hybrid DFT (HSE06) predicts that an O vacancy with added H near the Al$_{2}$SiO$_{5}$/GaN(0001) interface (0.8 Å into the amorphous Al2SiO5 from interface 1, the Ga face, (0001), of GaN against Al2SiO5) (remark: one site in one model; a lower structure may be missing; the passivant doesn't stay bonded at the defect; not checked against measurements) has an energy released on binding a free H atom, with the defect in charge state +2 both before and after of 0.64 eV, a binding energy with respect to free atomic hydrogen (positive if favorable) for a Fermi level at the GaN valence band edge of 4.75 eV and a H binding energy E$_{b}$ (free-atom reference, positive if bound, E$_{F}$ at GaN midgap) of 3.15 eV.
DLPNO-CCSD(T)/CBS//B3LYP-D4 plus ωB97M-V/SMD solvation gives the aqueous cleavage of the Si-As bond of SiF3-AsH2 (a cluster model of arsenic-doped silicon) by OH⁻ (3 further explicit waters, etchant at 1 mol/L, associative path) (remark: this method missed its lab check; the change with temperature is unreliable) a decadic logarithm of the Eyring–Polanyi rate per bond in s⁻¹ at 80 °C with etchant at 1 mol dm⁻³ of 5.2.